{"formula": "Ba2BiNbO6", "sg": "R-3", "xc": "DFT (r2SCAN)", "O-site V_zz [×10²¹ V/m²]": 2.28, "electric field gradient asymmetry η at the oxygen nucleus": 0.37, "O quadrupolar coupling constant C_Q (absolute value) [MHz]": 1.41, "highest pure quadrupole resonance frequency of oxygen [MHz]": 0.414}
{"formula": "Ni(H2PO4)2·2H2O", "sg": "#14", "xc": "r²SCAN+U+rVV10", "ΔE_f [eV/atom]": -1.59}
{"formula": "sodium zinc rhodium oxide (Na2ZnRh2O6)", "sg": "#12", "xc": "DFT (r2SCAN)", "distance to the convex hull [meV atom⁻¹]": 39, "cohesion energy [eV/atom]": 4.16, "crystal density [g/cm³]": 5.29}
{"formula": "BaAs3", "sg": "C2/m", "xc": "r²SCAN+rVV10", "shortest As–As distance [angstrom]": 2.45, "shortest Ba–As bond length [angstrom]": 3.26}
{"formula": "CaPd3Ti4O12", "sg": "Im-3", "xc": "DFT (r2SCAN)", "Pugh's ductility index (B/G)": 2.17, "longitudinal sound velocity [km/s]": 8.00, "transverse elastic wave velocity v_t [km/s]": 4.27, "mean sound speed [km/s]": 4.78, "Debye temperature [K]": 649, "minimum lattice thermal conductivity [W m-1 K-1]": 1.9}
{"formula": "hafnium palladium germanide (Hf2PdGe2)", "sg": "#12", "xc": "hybrid DFT (HSE06)", "calculated bandgap [eV]": 0.00}
{"formula": "mercury phosphide (HgP2)", "sg": "#164", "xc": "GW (G₀W₀@HSE06)", "calculated bandgap [eV]": 0.52}
{"formula": "HgSO4 (mercury(II) sulfate)", "sg": "#31", "xc": "DFT (r2SCAN)", "mean atoms-in-molecules (AIM) charge on Hg [e]": 1.30, "mean atoms-in-molecules (AIM) charge on S [e]": 4.05, "mean atoms-in-molecules (AIM) charge on O [e]": -1.34}
{"formula": "LaTaO4 (lanthanum orthotantalate)", "sg": "#14", "xc": "r²SCAN + SOC", "spin-splitting energy ΔE (VB) [meV]": 0.00, "k-linear spin-splitting coefficient of the valence band [eV Å]": 0.00, "conduction band spin-splitting energy [meV]": 0.00, "conduction-band spin-splitting coefficient α [eV Å]": 0.00}
{"formula": "potassium cadmium scandium chloride (KCdScCl6)", "sg": "#163", "xc": "r²SCAN+rVV10", "Cl quadrupolar coupling constant C_Q (absolute value) [MHz]": 12.0, "highest pure quadrupole resonance frequency of chlorine [MHz]": 6.24}
{"formula": "magnesium aluminum oxide (Mg6AlO8)", "sg": "#225", "xc": "DFT (r2SCAN)", "Mg-site V_zz [×10²¹ V/m²]": -0.52, "electric field gradient asymmetry η at the magnesium nucleus": 0.76, "Mg quadrupolar coupling constant C_Q (absolute value) [MHz]": 2.50, "highest pure quadrupole resonance frequency of magnesium [MHz]": 0.689, "Al-site V_zz [×10²¹ V/m²]": 0.00}
{"formula": "Co2(SO4)3 (cobaltic sulfate)", "sg": "#60", "xc": "r²SCAN+U", "m_e* [m0]": 13.00}
{"formula": "SrNiZn2", "sg": "Cmcm", "xc": "DFT (r2SCAN)", "Sr 4d partial density of states at the Fermi level per eV per Sr atom": 0.67, "Ni 3d partial density of states at the Fermi level per eV per Ni atom": 0.53, "Zn 3d partial density of states at the Fermi level per eV per Zn atom": 0.010}
{"formula": "magnesium cadmium indium chloride (MgCdInCl5)", "sg": "#15", "xc": "r²SCAN+rVV10", "average volume per atom [Å3/atom]": 26.5}
{"formula": "rubidium silver chromium chloride (Rb2AgCrCl6)", "sg": "#225", "xc": "r²SCAN+U+rVV10", "n-type DOS effective mass [m0]": 2.0, "N_C (300 K) [per cm³]": 7.2e+19, "spacing of the two lowest conduction bands in the spin channel of the CBM [eV]": 0.57, "effective mass of holes [m0]": 0.87, "m_h* (DOS) [m0]": 7.1, "effective DOS N_v (T = 300 K) [per cm³]": 4.7e+20}
{"formula": "Tl2O (thallous oxide)", "sg": "#166", "xc": "r²SCAN+rVV10", "n-type DOS effective mass [m0]": 0.80, "N_C (300 K) [per cm³]": 1.8e+19, "gap to the next-higher conduction band [eV]": 0.18, "effective mass of holes [m0]": 0.40, "m_h* (DOS) [m0]": 3.9, "effective DOS N_v (T = 300 K) [per cm³]": 1.9e+20}